Computed values

HSE06 run on monoclinic H2 Te2 Ti1 (C2/m) finished: calculated E_g (with SOC) = 0.00 eV
r²SCAN shifted to the HSE06 gap run on RbLiHfF6 (P-31c) finished: RI (long-wavelength limit) = 1.41, ε_∞ = 1.99, n at 589 nm = 1.42, long-wavelength refractive-index anisotropy = 0.004, double refraction for 589 nm light = 0.004, Abbe number = 93
r²SCAN+rVV10 run on monoclinic Ir1 La4 Se1 Te2 (P2/m) finished: C46 = 13.0 GPa
r2SCAN run on orthorhombic Cu3 In1 S4 (Pmn2_1) finished: occupied S 3p band center relative to the Fermi level = -3.52 eV
r2SCAN run on tetragonal Pt2 Sb1 Y5 (I4/mcm) finished: N(E_F) with SOC = 0.73 per eV per atom
r2SCAN run on monoclinic Al1 Na3 Sc2 Se6 (C2/m) finished: Sc 3d orbital occupancy per atom = 1.6, Al 3p orbital occupancy per atom = 1.7, Se 4p orbital occupancy per atom = 4.9, normalized first moment of the occupied Se 4p projected density of states about the VBM = -2.03 eV
r2SCAN run on tetragonal Ga1 In5 Sn4 (P4/mmm) finished: heat of formation = 0.13 eV per atom
r²SCAN+rVV10 run on monoclinic Ac1 P2 (Cc) finished: mean atoms-in-molecules (AIM) basin volume for Ac = 24.5 Å^3, mean atoms-in-molecules (AIM) basin volume for P = 25.5 Å^3